{"formula": "an N vacancy with added H near the interface of Al2O3 on GaN(0001)", "case": "4.1 Å into the GaN from interface 1, the Ga face, (0001), of GaN against Al2O3", "xc": "HSE06", "remark": "one site in one model; this method missed its lab check", "isotropic 69Ga hyperfine parameter at the most spin-polarized atom in charge state +1 [MHz]": 706.8}